DFT results

clean (-111) surface of monoclinic ZrO2, ordered monolayer of the amine C10H6F17N (R-NH2 → RNH2*, R = 1H,1H,2H,2H-perfluorodecyl), grafting density 3.38 molecules/nm², 3 per simulation cell by rev-vdW-DF2 (remark: this kind of calculation missed its lab check; such tilts were far too large) → mean polar angle of the tail axes w.r.t. the surface normal 34.7 °